Relaxed structures from a DFT study of interstitial F in a stack of amorphous Ta2O5 between TiN(001) electrodes with 5.2 more O per nm²

They can include metastable forms and reference structures, such as a clean host or a free molecule. Learned potentials proposed many of the starting structures, and made any amorphous part.

A periodic cell (FN65O112Ta40Ti65), relaxed in r2SCAN:
283
Lattice="10.79 0 0 0 10.79 0 -1.1909 1.031 29.9205" pbc="T T T"
Ti 9.67 1.386 0.034
Ti 10.464 7.945 0.022
Ti 7.149 2.946 0.083
Ti 0.621 3.828 0.098
Ti 6.368 7.182 0.078
Ti 1.347 10.467 0.107
N 2.63 4.25 0.221
N 8.422 7.55 0.245
N 7.581 0.911 0.303
N 0.988 1.763 0.294
N 5.081 2.561 0.268
N 9.245 3.38 0.303
N 6.79 5.046 0.285
N 0.114 5.917 0.253
N 4.247 6.769 0.255
N 1.812 8.423 0.284
N 5.96 9.255 0.28
N 10.087 10.055 0.3
N 3.435 0.133 0.389
Ti 5.525 0.519 0.395
N 5.525 0.521 2.335
N 9.68 1.348 2.327
N 7.176 2.999 2.31
Ti 9.256 3.431 2.347
N 0.55 3.842 2.294
Ti 2.627 4.25 2.317
N 4.691 4.672 2.294
Ti 6.781 5.09 2.313
N 8.844 5.49 2.321
Ti 0.125 5.916 2.314
N 2.2 6.326 2.301
Ti 4.259 6.731 2.303
N 6.352 7.147 2.289
Ti 8.433 7.559 2.33
N 10.502 7.98 2.298
Ti 1.81 8.39 2.33
N 3.866 8.82 2.331
N 8.014 9.641 2.316
Ti 10.092 10.053 2.346
N 1.363 10.474 2.312
Ti 3.399 0.111 2.394
Ti 7.649 0.928 2.387
Ti 0.969 1.772 2.357
N 3.033 2.189 2.385
Ti 5.066 2.641 2.373
Ti 5.935 9.183 2.376
Ti 5.536 0.524 4.432
Ti 0.539 3.854 4.447
N 2.624 4.261 4.436
Ti 4.7 4.676 4.438
Ti 8.842 5.492 4.45
N 0.124 5.913 4.434
N 4.281 6.741 4.441
Ti 6.362 7.153 4.432
N 1.785 8.403 4.432
Ti 1.368 10.474 4.45
N 7.603 0.936 4.493
Ti 9.663 1.358 4.462
N 0.956 1.767 4.463
Ti 3.041 2.188 4.529
N 5.112 2.603 4.484
Ti 7.181 3.017 4.466
N 9.258 3.426 4.466
N 6.769 5.083 4.459
Ti 2.199 6.329 4.46
N 8.424 7.571 4.451
Ti 10.49 7.973 4.458
Ti 3.867 8.814 4.478
N 5.943 9.229 4.466
Ti 8.014 9.649 4.451
N 10.082 10.066 4.462
N 3.448 10.894 4.481
Ti 0.094 5.896 6.543
Ti 1.78 8.422 6.522
N 5.531 0.534 6.599
Ti 7.606 0.927 6.618
N 9.665 1.359 6.623
Ti 0.92 1.753 6.565
N 3.043 2.188 6.643
Ti 5.149 2.644 6.599
N 7.19 3.016 6.644
Ti 9.242 3.428 6.598
N 0.544 3.844 6.588
Ti 2.645 4.277 6.557
N 4.708 4.669 6.569
Ti 6.774 5.1 6.635
N 8.841 5.507 6.574
N 2.203 6.331 6.574
Ti 4.323 6.698 6.559
N 6.354 7.157 6.6
Ti 8.393 7.573 6.588
N 10.488 7.995 6.584
N 3.87 8.808 6.581
Ti 5.962 9.239 6.577
N 8.013 9.656 6.598
Ti 10.067 10.095 6.566
N 1.368 10.484 6.584
Ti 3.464 10.897 6.571
N 1.762 8.404 8.543
N 0.985 1.763 8.622
Ti 3.035 2.202 8.625
N 9.292 3.456 8.634
N 2.622 4.264 8.6
N 6.843 5.107 8.632
N 0.11 5.914 8.588
N 4.286 6.68 8.646
N 8.402 7.581 8.631
N 5.931 9.238 8.595
N 3.451 10.905 8.631
N 7.601 0.939 8.705
Ti -0.266 8.02 8.726
Ti 3.845 8.777 8.71
N 10.082 10.095 8.663
N 5.097 2.66 8.77
Ti 0.557 3.87 8.85
Ti 2.19 6.333 8.758
Ti 7.224 3.043 8.914
Ti 1.364 10.471 8.933
Ti 5.511 0.491 9.03
Ti 9.727 1.363 9.019
Ti 6.317 7.177 9.007
Ti 8.01 9.659 9.041
Ti 8.865 5.559 9.076
Ti 4.62 4.666 9.339
O 3.645 8.783 10.507
O 0.665 3.779 10.647
O 2.07 6.365 10.578
O -0.317 7.99 10.556
O 7.55 3.076 10.709
O 6.178 7.574 10.748
O 1.602 10.381 10.682
O 5.221 11.004 10.744
O 10.062 1.527 10.787
F 5.61 5.091 10.799
O 8.977 5.811 10.842
O 7.797 9.537 10.789
O 3.433 4.27 11.075
O 3.133 1.58 11.35
Ta 3.423 10.37 11.464
Ta 0.191 2.603 12.126
Ta 9.879 7.153 12.066
Ta 2.258 5.546 12.228
Ta 6.681 8.695 12.252
O 5.607 2.802 12.366
Ta 3.766 2.948 12.494
Ta 7.456 3.403 12.566
O 0.401 5.948 12.704
O 4.723 9.401 12.699
O 9.48 3.44 12.755
O 8.171 7.666 12.832
O 1.801 3.618 12.928
O 2.945 7.093 12.997
O -0.115 8.671 13.002
O 0.713 1.058 13.138
O 2.51 9.954 13.199
O 7.025 10.299 13.244
O 6.952 5.049 13.283
O 4.082 4.848 13.483
O 5.638 7.466 13.639
O 7.613 2.135 13.943
Ta 0.586 10.088 13.962
Ta 3.714 8.47 14.145
O 9.483 10.68 14.148
O 3.784 1.916 14.176
Ta 5.532 5.678 14.482
Ta 7.81 11.191 14.721
O 1.708 8.411 14.912
O 5.682 3.897 15.452
O 4.171 6.842 15.476
O 4.244 9.668 15.547
O 5.998 0.965 15.764
Ta 4.587 2.394 15.776
O 9.708 7.86 15.784
O 7.218 9.585 15.775
O 7.022 6.249 15.856
O 0.512 10.38 15.873
O 3.104 3.502 16.232
O 0.944 5.75 16.229
O 8.857 1.016 16.494
Ta 0.805 7.584 16.46
Ta 7.963 7.976 16.509
O 0.571 2.635 16.6
Ta 0.07 0.967 17.129
Ta 5.353 10.21 17.074
Ta 1.727 4.245 17.302
O 2.501 7.961 17.327
O 5.729 8.32 17.263
O 4.169 1.306 17.399
O 7.604 3.249 17.497
O 5.266 5.378 17.562
Ta 4.1 6.938 17.556
Ta 7.081 5.066 17.7
O 8.392 6.482 17.884
O 2.84 5.533 18.046
O 8.519 8.928 18.007
O 6.716 11.075 18.232
O 1.542 11.211 18.2
Ta 8.049 1.576 18.316
O 0.099 7.727 18.265
O 4.072 10.023 18.628
O 9.85 1.126 18.767
O 2.457 2.914 18.767
O 0.409 4.34 18.759
Ta 3.087 1.048 19.164
O 4.512 7.478 19.283
Ta 9.332 7.716 19.387
O 6.998 5.079 19.532
O 7.971 2.343 20.069
O 7.379 7.911 20.163
Ta 1.163 3.581 20.308
Ta 3.616 8.801 20.329
O 4.635 1.254 20.352
O 9.188 6.228 20.482
O 2.502 10.381 20.66
O 1.844 1.792 20.765
O 9.632 9.012 20.805
O 2.359 4.783 20.96
O 7.053 10.582 21.137
O -0.489 3.393 21.235
Ta 7.195 6.24 21.168
O 2.687 7.457 21.163
O 5.31 5.951 21.387
O 4.803 9.234 21.638
Ta 8.47 3.037 21.794
Ta 8.062 9.182 21.851
Ta 5.611 0.83 21.973
O 7.888 4.726 22.229
Ta 3.548 5.886 22.161
O 6.66 2.264 22.332
Ta 2.046 11.491 22.452
O 7.434 7.55 22.635
O 3.956 1.406 22.924
O 3.968 4.306 23.134
O 0.387 11.017 23.087
O 1.794 5.913 23.23
O 9.121 2.122 23.31
O 1.782 2.406 23.331
O 8.761 10.075 23.334
O 4.186 7.246 23.401
O 2.818 9.932 23.451
O 5.805 10.376 23.543
Ta 4.425 9.092 23.773
Ta 3.327 2.935 24.343
Ta 9.673 11.451 24.392
Ta 1.384 5.879 24.978
O 0.47 7.615 25.019
O 5.154 3.03 25.272
O 2.436 4.232 25.351
O -0.264 5.039 25.456
O 0.272 1.358 25.566
O 4.603 8.735 25.62
O 3.009 1.45 25.676
O 8.333 1.216 25.762
O 7.861 4.264 25.869
O 9.563 9.985 25.869
O 5.489 5.912 25.968
O 2.66 6.852 26.03
O 1.328 9.837 26.317
Ta 6.076 4.166 26.352
O 9.213 7.213 26.415
Ta -0.065 8.564 26.527
Ta 9.154 5.426 26.729
Ta 4.339 7.182 26.741
Ta 1.662 11.677 26.814
Ta 8.797 11.205 27.412
O 1.891 2.538 28.035
O 0.799 7.631 28.048
O 5.847 3.748 28.129
O 3.704 5.87 28.144
O 7.639 6.021 28.065
O 7.084 10.73 28.113
O -0.068 11.48 28.14
O 8.56 2.21 28.194
O -0.631 4.848 28.187
O 5.057 8.16 28.193
O 9.37 9.266 28.159
O 2.721 10.56 28.193
Ti 1.863 3.088 29.701
Ti 7.625 6.419 29.77
Ti 1.019 7.432 29.812
Ti 2.697 9.955 29.829
Ti 3.488 5.686 29.878
Ti 6.795 10.69 29.914

A periodic cell (FN65O112Ta40Ti65), relaxed in r2SCAN:
283
Lattice="10.79 0 0 0 10.79 0 -1.1909 1.031 29.9205" pbc="T T T"
Ti 9.656 1.339 0.043
Ti 10.453 7.896 0.021
Ti 7.132 2.9 0.097
Ti 0.613 3.777 0.099
Ti 6.358 7.129 0.099
Ti 1.336 10.422 0.107
N 2.621 4.201 0.213
N 8.413 7.499 0.249
N 7.566 0.859 0.306
N 0.974 1.713 0.285
N 5.071 2.514 0.264
N 9.233 3.332 0.304
N 6.777 4.998 0.289
N 0.106 5.87 0.252
N 4.237 6.714 0.263
N 1.802 8.373 0.289
N 5.946 9.205 0.287
N 10.073 10.005 0.3
N 3.425 0.074 0.39
Ti 5.514 0.462 0.395
N 5.512 0.466 2.336
N 9.666 1.293 2.328
N 3.021 2.132 2.348
N 7.163 2.945 2.313
Ti 9.242 3.383 2.346
N 0.538 3.79 2.291
Ti 2.622 4.195 2.322
N 4.679 4.618 2.309
Ti 6.762 5.033 2.331
N 8.833 5.436 2.323
Ti 0.113 5.861 2.32
N 2.188 6.272 2.311
Ti 4.245 6.676 2.311
N 6.339 7.092 2.297
Ti 8.422 7.501 2.336
N 10.491 7.924 2.303
Ti 1.799 8.334 2.331
N 3.853 8.761 2.341
N 8.001 9.585 2.323
Ti 10.079 9.994 2.349
N 1.351 10.417 2.309
Ti 7.633 0.871 2.393
Ti 0.957 1.718 2.352
Ti 5.056 2.588 2.371
Ti 5.922 9.129 2.381
Ti 3.389 10.844 2.396
Ti 5.515 0.464 4.436
N 0.949 1.708 4.448
Ti 0.53 3.79 4.433
N 2.608 4.193 4.439
N 0.111 5.85 4.441
N 4.268 6.68 4.45
Ti 6.341 7.092 4.441
N 1.773 8.342 4.441
Ti 1.361 10.416 4.448
N 7.588 0.875 4.49
Ti 9.649 1.302 4.462
Ti 3.029 2.131 4.46
N 5.095 2.54 4.491
Ti 7.167 2.957 4.464
N 9.245 3.368 4.467
Ti 4.683 4.605 4.47
N 6.756 5.022 4.48
Ti 8.831 5.426 4.453
Ti 2.189 6.266 4.476
N 8.412 7.508 4.456
Ti 10.485 7.914 4.468
Ti 3.85 8.754 4.488
N 5.928 9.169 4.47
Ti 8.002 9.591 4.465
N 10.071 10.006 4.457
N 3.434 10.839 4.5
Ti 0.949 1.684 6.549
Ti 1.779 8.364 6.533
Ti 10.06 10.019 6.55
N 5.515 0.464 6.609
Ti 7.58 0.885 6.596
N 9.65 1.291 6.609
N 3.027 2.118 6.614
Ti 5.097 2.543 6.643
N 7.172 2.954 6.646
Ti 9.243 3.373 6.613
N 0.529 3.776 6.624
Ti 2.608 4.156 6.559
N 4.696 4.599 6.634
Ti 6.783 5.032 6.627
N 8.824 5.438 6.589
Ti 0.077 5.838 6.558
N 2.19 6.26 6.601
Ti 4.311 6.642 6.557
N 6.34 7.087 6.597
Ti 8.378 7.489 6.587
N 10.481 7.928 6.589
N 3.851 8.755 6.6
Ti 5.938 9.167 6.584
N 8.001 9.591 6.611
N 1.363 10.409 6.584
Ti 3.437 10.887 6.607
N 0.931 1.616 8.506
N 2.607 4.192 8.539
N 9.272 3.377 8.605
N 0.099 5.862 8.601
N 8.401 7.5 8.64
N 1.76 8.323 8.578
N 5.921 9.158 8.579
N 10.069 10.022 8.647
N 7.597 0.883 8.7
N 5.119 2.511 8.697
N 6.767 5.049 8.739
Ti 2.169 6.26 8.745
N 4.266 6.658 8.655
Ti -0.268 7.945 8.718
Ti 3.83 8.673 8.732
N 3.438 10.894 8.683
Ti 9.696 1.28 8.922
Ti 0.573 3.755 8.907
Ti 8.019 9.594 8.935
Ti 1.344 10.413 8.917
Ti 5.518 0.443 8.976
Ti 7.243 2.979 8.968
Ti 4.652 4.576 8.951
Ti 6.296 7.132 9.07
Ti 2.893 2.166 9.166
Ti 8.847 5.539 9.183
O 1.582 2.844 10.374
O 3.626 8.775 10.544
O -0.285 7.979 10.571
O 10.054 1.553 10.71
O 4.29 4.228 10.704
F -0.134 4.3 10.665
O 2.137 6.054 10.656
O 7.845 9.51 10.724
O 1.638 10.512 10.681
O 5.381 10.805 10.71
O 7.577 3.158 10.756
O 6.159 7.508 10.803
O 8.815 5.972 10.94
O 3.503 1.651 11.201
Ta 3.486 10.423 11.405
Ta 0.332 2.571 11.924
Ta 9.784 7.296 12.096
Ta 6.668 8.906 12.153
Ta 4.037 3.176 12.339
Ta 2.126 5.738 12.431
O 5.82 2.871 12.514
Ta 7.693 3.527 12.621
O 9.641 3.436 12.736
O 1.942 3.779 12.653
O 4.754 9.56 12.726
O 0.305 6.123 12.869
O 8.118 7.888 12.869
O 2.893 7.313 13.02
O -0.131 8.822 12.976
O 0.814 1.172 13.056
O 7.047 5.174 13.248
O 2.542 10.062 13.172
O 7.074 10.477 13.194
O 4.096 5.021 13.267
O 5.623 7.611 13.604
Ta 0.638 10.187 13.939
O 3.817 2.094 14.028
O 7.746 2.326 14.076
O 9.547 10.86 14.104
Ta 3.762 8.61 14.15
Ta 5.628 5.843 14.435
Ta 7.871 0.535 14.697
O 1.683 8.546 14.92
O 5.599 4.032 15.342
O 4.195 6.923 15.436
O 4.224 9.803 15.561
O 5.998 1.081 15.727
Ta 4.572 2.487 15.665
O 7.258 9.713 15.738
O 7.026 6.367 15.778
O 9.713 7.97 15.784
O 0.534 10.538 15.837
O 3.075 3.553 16.186
O 0.968 5.841 16.212
O 8.88 1.092 16.508
Ta 0.81 7.672 16.454
Ta 7.958 8.108 16.496
O 0.562 2.749 16.603
Ta 0.085 1.076 17.127
Ta 5.363 10.349 17.062
O 5.751 8.431 17.214
O 4.166 1.382 17.347
Ta 1.754 4.328 17.299
O 2.518 8.04 17.306
O 7.616 3.338 17.469
O 5.311 5.482 17.528
Ta 4.131 7.038 17.521
Ta 7.107 5.151 17.726
O 8.388 6.577 17.855
O 2.889 5.614 18.008
O 8.517 9.024 18.006
O 6.73 11.179 18.22
O 1.552 11.293 18.196
Ta 8.069 1.676 18.313
O 0.101 7.815 18.256
O 4.1 10.114 18.616
O 9.868 1.24 18.774
O 2.478 2.996 18.752
O 0.44 4.436 18.762
Ta 3.11 1.121 19.137
O 4.544 7.567 19.25
Ta 9.334 7.794 19.381
O 7.022 5.127 19.54
O 7.978 2.431 20.069
O 7.384 7.969 20.163
O 4.65 1.328 20.344
Ta 1.18 3.643 20.302
Ta 3.635 8.863 20.322
O 9.201 6.299 20.463
O 2.519 10.439 20.641
O 1.865 1.855 20.75
O 9.632 9.086 20.796
O 2.382 4.834 20.96
O 2.726 7.505 21.149
O 7.065 10.652 21.13
O -0.472 3.451 21.232
Ta 7.211 6.304 21.188
O 5.334 5.997 21.384
O 4.821 9.294 21.632
Ta 8.492 3.092 21.805
Ta 8.062 9.249 21.846
Ta 5.616 0.897 21.97
O 7.919 4.787 22.232
Ta 3.567 5.927 22.171
O 6.674 2.325 22.332
Ta 2.048 11.539 22.437
O 7.442 7.608 22.638
O 3.968 1.457 22.92
O 3.981 4.349 23.146
O 0.393 11.061 23.065
O 1.814 5.958 23.229
O 9.137 2.163 23.316
O 1.791 2.446 23.328
O 8.771 10.116 23.331
O 4.208 7.3 23.39
O 2.832 9.984 23.439
O 5.818 10.428 23.537
Ta 4.438 9.145 23.774
Ta 3.333 2.965 24.355
Ta 9.679 11.487 24.405
Ta 1.381 5.905 24.974
O 0.448 7.623 25.011
O 5.152 3.062 25.286
O 2.437 4.259 25.353
O -0.259 5.041 25.446
O 0.283 1.363 25.569
O 4.605 8.76 25.618
O 3.006 1.467 25.673
O 8.338 1.218 25.764
O 7.859 4.256 25.865
O 9.564 9.987 25.866
O 5.494 5.936 25.972
O 2.651 6.88 26.026
O 1.326 9.828 26.312
Ta 6.079 4.188 26.373
O 9.213 7.199 26.427
Ta -0.073 8.563 26.534
Ta 9.159 5.41 26.727
Ta 4.335 7.201 26.737
Ta 1.674 11.667 26.821
Ta 8.79 11.179 27.417
O 0.795 7.611 28.046
O 1.888 2.5 28.052
O 5.846 3.725 28.137
O 3.698 5.852 28.124
O 7.625 5.98 28.06
O 7.076 10.688 28.109
O -0.074 11.445 28.136
O 8.545 2.174 28.199
O -0.639 4.814 28.183
O 5.044 8.145 28.203
O 9.363 9.237 28.156
O 2.727 10.528 28.186
Ti 1.854 3.045 29.73
Ti 7.613 6.368 29.771
Ti 1.006 7.382 29.808
Ti 2.688 9.909 29.821
Ti 3.48 5.644 29.852
Ti 6.785 10.64 29.91

A periodic cell (FN65O112Ta40Ti65), relaxed in r2SCAN:
283
Lattice="10.79 0 0 0 10.79 0 -1.1909 1.031 29.9205" pbc="T T T"
Ti 9.636 1.342 0.041
Ti 10.434 7.905 0.014
Ti 7.114 2.902 0.104
Ti 0.589 3.779 0.096
Ti 6.337 7.138 0.097
Ti 1.317 10.425 0.107
N 2.6 4.206 0.223
N 8.393 7.507 0.246
N 7.549 0.861 0.304
N 0.952 1.719 0.299
N 5.048 2.516 0.267
N 9.216 3.337 0.305
N 6.757 5.003 0.281
N 0.084 5.872 0.255
N 4.215 6.721 0.26
N 1.779 8.378 0.288
N 5.929 9.21 0.287
N 10.054 10.007 0.302
N 3.401 0.085 0.394
Ti 5.493 0.468 0.396
N 5.491 0.471 2.337
N 9.646 1.297 2.332
N 7.141 2.95 2.306
N 0.516 3.794 2.3
Ti 2.597 4.2 2.322
N 4.656 4.623 2.307
Ti 6.737 5.041 2.314
N 8.808 5.442 2.323
Ti 0.093 5.867 2.317
N 2.164 6.276 2.311
Ti 4.219 6.679 2.311
N 6.317 7.097 2.294
Ti 8.404 7.506 2.331
N 10.467 7.928 2.304
Ti 1.772 8.341 2.336
N 3.831 8.768 2.337
N 7.982 9.588 2.326
N 1.328 10.424 2.316
Ti 7.615 0.872 2.39
Ti 0.937 1.721 2.362
N 2.997 2.138 2.382
Ti 5.033 2.595 2.377
Ti 9.218 3.384 2.35
Ti 5.904 9.133 2.38
Ti 10.056 10.001 2.35
Ti 3.366 10.85 2.4
Ti 5.502 0.466 4.437
Ti 7.146 2.964 4.442
N 2.585 4.206 4.438
Ti 8.797 5.434 4.449
N 0.081 5.857 4.443
N 4.243 6.688 4.447
Ti 6.327 7.099 4.434
N 1.746 8.346 4.443
N 7.569 0.881 4.491
Ti 9.629 1.303 4.468
N 0.919 1.711 4.465
Ti 3.005 2.136 4.526
N 5.077 2.546 4.488
N 9.217 3.371 4.474
Ti 0.496 3.801 4.459
Ti 4.663 4.62 4.462
N 6.73 5.026 4.467
Ti 2.158 6.271 4.476
N 8.386 7.512 4.464
Ti 10.449 7.915 4.468
Ti 3.833 8.758 4.482
N 5.907 9.174 4.471
Ti 7.98 9.588 4.466
N 10.047 10.008 4.468
Ti 1.33 10.415 4.454
N 3.411 10.838 4.485
Ti 1.736 8.36 6.536
N 5.5 0.47 6.6
Ti 7.583 0.885 6.61
N 9.632 1.299 6.63
Ti 0.883 1.681 6.562
N 3.009 2.124 6.647
Ti 5.144 2.565 6.612
N 7.153 2.96 6.645
Ti 9.171 3.377 6.61
N 0.496 3.785 6.59
Ti 2.598 4.21 6.552
N 4.664 4.61 6.613
N 8.787 5.438 6.575
Ti 0.032 5.849 6.56
N 2.158 6.271 6.597
Ti 4.28 6.665 6.554
N 6.313 7.101 6.588
Ti 8.353 7.48 6.624
N 10.443 7.928 6.604
N 3.828 8.754 6.589
Ti 5.926 9.178 6.582
N 7.979 9.587 6.62
Ti 10.036 10.017 6.577
N 1.331 10.419 6.594
Ti 3.416 10.835 6.568
Ti 6.737 5.04 6.671
N 0.958 1.692 8.607
N 2.577 4.192 8.575
N 6.661 5.099 8.649
N 0.047 5.855 8.622
N 1.731 8.332 8.573
N 5.897 9.175 8.597
N 3.416 10.852 8.627
N 7.585 0.867 8.672
Ti 2.982 2.106 8.65
N 5.123 2.542 8.717
N 9.216 3.367 8.657
N 4.227 6.673 8.651
N 8.365 7.473 8.679
Ti 3.798 8.716 8.728
N 10.046 10.036 8.657
Ti 0.515 3.838 8.779
Ti 2.159 6.28 8.754
Ti -0.314 7.913 8.776
Ti 1.331 10.406 8.947
Ti 5.502 0.46 8.96
Ti 9.72 1.279 9.003
Ti 4.585 4.586 9.021
Ti 7.982 9.614 8.966
Ti 6.255 7.149 9.06
Ti 7.25 2.942 9.176
Ti 8.723 5.422 9.346
O 3.644 8.818 10.541
O 0.63 3.754 10.56
O 7.665 4.171 10.61
O 2.113 6.183 10.637
O -0.245 8.111 10.589
O 7.766 9.517 10.741
O 1.627 10.436 10.697
O 5.232 11.029 10.7
O 10.164 1.433 10.791
O 4.174 4.36 10.772
O 6.205 7.431 10.811
F 7.585 1.911 10.99
O 9.227 5.969 10.994
O 3.178 1.733 11.165
Ta 3.464 10.453 11.421
Ta 0.263 2.573 12.02
Ta 9.959 7.322 12.151
Ta 6.735 8.791 12.225
O 5.742 2.884 12.291
Ta 3.902 3.101 12.298
Ta 7.567 3.45 12.44
Ta 2.253 5.738 12.387
O 9.581 3.434 12.674
O 1.978 3.746 12.672
O 4.812 9.509 12.671
O 0.482 6.144 12.941
O 8.24 7.797 12.867
O 3.005 7.315 12.967
O -0.013 8.881 12.996
O 0.907 1.2 13.197
O 2.622 10.086 13.209
O 4.111 4.997 13.327
O 7.008 5.062 13.258
O 7.138 10.344 13.255
O 5.704 7.566 13.63
O 7.706 2.24 13.938
O 3.919 2.058 13.989
Ta 0.71 10.234 14.001
Ta 3.826 8.604 14.146
O 9.603 10.868 14.147
Ta 5.635 5.769 14.433
Ta 7.908 0.532 14.702
O 1.789 8.529 14.918
O 5.651 3.99 15.387
O 4.228 6.928 15.436
O 4.302 9.807 15.548
O 6.057 1.078 15.745
Ta 4.611 2.456 15.668
O 7.068 6.332 15.796
O 9.753 7.947 15.766
O 7.278 9.707 15.784
O 0.556 10.433 15.922
O 3.094 3.512 16.149
O 1.008 5.845 16.218
Ta 0.861 7.682 16.442
O 8.907 1.094 16.515
Ta 8.004 8.084 16.485
O 0.603 2.699 16.605
Ta 5.426 10.323 17.064
Ta 0.112 1.04 17.157
O 5.782 8.404 17.226
O 4.205 1.362 17.344
Ta 1.788 4.311 17.279
O 2.557 8.029 17.327
O 7.656 3.338 17.471
O 5.336 5.462 17.523
Ta 4.17 7.026 17.516
Ta 7.14 5.152 17.695
O 8.432 6.573 17.855
O 2.926 5.585 17.987
O 8.563 9.013 17.995
O 0.144 7.812 18.247
O 6.766 11.177 18.24
O 1.585 11.279 18.224
Ta 8.097 1.677 18.316
O 4.148 10.102 18.625
O 2.52 2.982 18.743
O 0.473 4.412 18.739
O 9.893 1.229 18.792
Ta 3.158 1.111 19.139
O 4.575 7.541 19.255
Ta 9.377 7.791 19.368
O 7.046 5.149 19.52
O 8.003 2.439 20.072
O 7.417 7.974 20.151
Ta 1.215 3.632 20.286
Ta 3.674 8.847 20.319
O 4.686 1.337 20.351
O 9.232 6.301 20.459
O 1.897 1.848 20.749
O 2.571 10.435 20.653
O 9.661 9.09 20.783
O 2.408 4.827 20.949
O 2.747 7.497 21.145
O 7.079 10.656 21.133
O -0.438 3.45 21.222
Ta 7.239 6.301 21.165
O 5.358 5.987 21.39
O 4.858 9.252 21.639
Ta 8.527 3.1 21.798
Ta 8.084 9.243 21.824
Ta 5.648 0.912 21.98
O 7.951 4.794 22.221
Ta 3.591 5.924 22.164
O 6.705 2.337 22.344
Ta 2.075 11.533 22.435
O 7.465 7.61 22.622
O 3.984 1.461 22.92
O 3.99 4.344 23.148
O 0.419 11.052 23.069
O 1.823 5.951 23.22
O 9.167 2.164 23.31
O 1.802 2.441 23.328
O 8.788 10.113 23.318
O 4.218 7.285 23.397
O 2.859 9.978 23.438
O 5.829 10.438 23.538
Ta 4.464 9.136 23.763
Ta 3.338 2.967 24.352
Ta 9.693 11.479 24.387
Ta 1.388 5.905 24.963
O 0.445 7.623 25.004
O 5.155 3.052 25.29
O 2.442 4.264 25.353
O -0.254 5.043 25.446
O 0.285 1.362 25.569
O 4.634 8.751 25.61
O 3.007 1.466 25.679
O 8.345 1.218 25.753
O 7.86 4.255 25.866
O 9.564 9.985 25.861
O 5.487 5.925 25.978
O 2.65 6.893 26.017
O 1.325 9.826 26.316
Ta 6.079 4.181 26.376
O 9.207 7.198 26.42
Ta -0.077 8.561 26.525
Ta 9.161 5.409 26.718
Ta 4.334 7.204 26.729
Ta 1.671 11.667 26.817
Ta 8.783 11.184 27.404
O 1.873 2.508 28.048
O 0.778 7.608 28.046
O 5.833 3.728 28.141
O 3.677 5.856 28.123
O 7.622 5.983 28.057
O 7.066 10.697 28.102
O -0.087 11.45 28.138
O 8.533 2.177 28.198
O -0.647 4.812 28.185
O 5.026 8.148 28.202
O 9.347 9.24 28.152
O 2.713 10.534 28.197
Ti 1.836 3.049 29.722
Ti 3.46 5.651 29.847
Ti 7.597 6.371 29.764
Ti 0.987 7.388 29.808
Ti 2.667 9.912 29.829
Ti 6.767 10.646 29.898
